DFT results

According to DFT-r2SCAN, interfacial Ag at coincident Cu(001)/TiN(001) (solute on the most compressed Cu site, one per 0.83 nm², 13:9 cell match, 33.7° rotation, TiN strain 1.5% and 1.5%) (remark: not checked against measurements; an idealized interface, with no sites tried inside the TiN) has a segregation energy from substitutional solution in bulk copper (negative when the solute is bound) of -0.10 eV.
At the DFT-r2SCAN level, Cl at the Σ9 symmetric tilt grain boundary with [1-10] tilt axis and (114) habit plane in fcc Cu (X_Cu substitutional at the GB, distance to GB plane 3.6 Å, one X atom per 1.08 nm²) (remark: this method missed its lab check) shows a segregation energy from substitutional solution in bulk copper (negative when the solute is bound) of -0.36 eV.
According to DFT-r2SCAN, Mn segregant at the N-terminated Cu(111)/WC-type TaN(0001) coincidence interface (solute in place of Cu, 2.9 Å away from the interface plane, areal density one solute per 0.66 nm², 4:3 cell matching, rotation angle 30°, TaN in-plane strains of -0.6% and -0.6%) (remark: not checked against measurements; an idealized interface, with no sites tried inside the TaN) has a segregation energy from substitutional solution in bulk copper (negative when the solute is bound) of 0.00 eV.